DFT results

Crystal, Symmetry, Theory, Formation energy [eV per atom]
H4SnNCl3, R3, MACE-MPA-0 (machine-learned potential), -0.89